First-principles data

Q: What does r2SCAN give for an O atom (neighbours Ga at 1.82 Å (which has 4 O), Zn at 2.04 Å (5 O), In at 2.20 Å (5 O), Zn at 2.23 Å (3 O); 2.74 Å from the defect) at interstitial H (charge -1; as H on metal; nearest metals Zn at 1.6 Å, Zn at 2.0 Å, Zn at 2.6 Å, Ga at 3.1 Å and Ga at 3.2 Å) in low-density amorphous InGaZnO4 (5.53 g/cm³) (remark: such values missed their lab check; a learned potential made the glass; usually not the lowest form at this charge)?
A: The ¹⁷O quadrupole coupling constant (C_Q) is -4.27 MHz and the EFG asymmetry parameter η is 0.77.

Q: What does r²SCAN+rVV10//rev-vdW-DF2 give for the reaction MoHCp(CO)3(g) + 10/3 O3(g) → Mo(s) + 5 CO2(g) + 3 CO(g) + 3 H2(g) (remark: this method missed its lab check, putting depositions too far uphill)?
A: The reaction energy without zero-point or thermal corrections is -22.93 eV, the Gibbs reaction energy at 200 °C, all gases at 1 bar each is -27.55 eV, the Gibbs reaction energy at 300 °C, all gases at 1 bar each is -28.43 eV and the Gibbs reaction energy at 400 °C, all gases at 1 bar each is -29.29 eV.

Task: estimate the r²SCAN+rVV10 result for a freestanding (010)-oriented monoclinic HfO2 (P21/c) thin film with a thickness of 6 cation layers (2 F in place of one O, substitution density 2 per 26 Å² on each surface) (remark: not checked against measurements).
Answer: effective CN in cation plane 1, numbered from the surface inward and averaged over both faces 6.5, effective CN in cation plane 2, numbered from the surface inward and averaged over both faces 6.75 and effective CN in cation plane 3, numbered from the surface inward and averaged over both faces 6.8

Task: estimate the PBEsol ΔSCF on HSE06 geometries result for a Si atom (bonded to 4 C at 1.78 to 1.93 Å; 1.8 Å from the defect's centre; 1.3 Å into the 4H-SiC from the interface at the C face (000-1) of 4H-SiC) at a C dangling bond (backed by three Si) (charge -1; 0.8 Å into the 4H-SiC from the interface at the C face (000-1) of 4H-SiC) in a stack of SiO2/4H-SiC (polar faces, model 3) (remark: atoms' shifts narrowly missed their lab check; one small model of the interface; the frozen core made Si's shifts 12% too large in test molecules).
Answer: Si 2p binding energy shift with respect to the same atom without the defect -0.95 eV, Si 2p binding-energy shift excluding final-state screening, vs. the same atom with no defect -0.91 eV and final-state relaxation contribution to the Si 2p BE shift vs. the same atom with no defect -0.04 eV

Q: What does a mean-field microkinetic model on rev-vdW-DF2 (worse than guessing on published processes) give for thermal ALD of Ru on Ru(0001) from Ru(CH2CHCH2)2(cod), then O2, then CH3OH (doses: 10 Pa for 2 s then 100 Pa for 10 s then 100 Pa for 10 s, with 5 s purges, cod: 1,5-cyclooctadiene) (remark: this model missed its lab check; the model has no sink for the precursor's carbon, so any that stays limits growth; rests on which adsorbates are assumed to crowd each other; the precursor may go on decomposing, so the real window may end far lower; the film may be impure)?
A: The minimum ALD-window substrate temperature (50–400 °C scanned) is 200 °C.

Task: estimate the PBE0-D3(BJ)//ωB97X-D3(BJ) result for gaseous PH2(NEt2) (name: (diethylamino)phosphine) (remark: not checked against measurements).
Answer: vertical IE 8.30 eV and IP_ad 7.45 eV

Q: What does HSE06 on r²SCAN geometries give for an O atom (bonded to 3 In and 1 Ga; to 2 In and 1 Ga without the defect; 2.68 Å from the defect) at an O vacancy (charge 0; the missing O was bonded to 2 In and 1 Zn; nearest metals In at 1.4 Å, In at 2.1 Å, Zn at 2.2 Å, In at 3.2 Å and Zn at 3.3 Å) in amorphous 5:1:3 indium-gallium-zinc oxide (remark: such values missed their lab check; a learned potential made the glass)?
A: The ¹⁷O quadrupole coupling constant (C_Q) is -3.39 MHz.

Task: estimate the optB88-vdW//rev-vdW-DF2 result for MoO(NH)* rearrangement to Mo(OH)N* over Mo/N-terminated β-Mo2N(001) (remark: the same calculation in rev-vdW-DF2 missed its lab check).
Answer: barrier height from the adsorbed reactant to the transition state 2.83 eV

Task: estimate the transition-state theory on RPBE//r²SCAN+rVV10 result for the etch step HBr(g) → Br (on 1 Al) + H (on 3 Al) (HBr breaking its H-Br bond) on bare Al(111) (1.10 nm² cell) (remark: not checked against measurements).
Answer: common logarithm of the reaction frequency per free site in s⁻¹ at 600 °C, gas supplied at 1 Torr 2.5

Q: What does r²SCAN+rVV10 give for SiCl4 on Ge(100)(2×1) with a single OH and a single H on each dimer, the OH groups aligned on one side of the row (molecularly adsorbed at 0.78 per nm²) (remark: not checked against measurements; at best metastable, as a reacted form is lower in r2SCAN+rVV10)?
A: The adsorption energy (negative if bound) is -0.51 eV.

Q: What does optB88-vdW//rev-vdW-DF2 give for splitting of Rh(CO)3* into co-products Rh(CO)2* and CO* on the (111) face of rhodium (remark: the same calculation in rev-vdW-DF2 missed its lab check)?
A: The barrier height from the adsorbed reactant to the transition state is 0.20 eV.

Task: estimate the HSE06 (relaxed in HSE06) result for F on O's site in amorphous In-Ga-Zn oxide (In:Ga:Zn = 1:3:6) (at an O site originally bonded to Zn at 1.97 Å, Zn at 1.97 Å, Zn at 1.98 Å, Zn at 2.07 Å, Fermi level at the conduction band minimum, against ½F2 and ½O2) (remark: a learned potential made the glass; not checked against measurements; one site in one model; the ion has left its site, so it's more like an interstitial near a neutral vacancy).
Answer: defect formation energy, q = -1 0.19 eV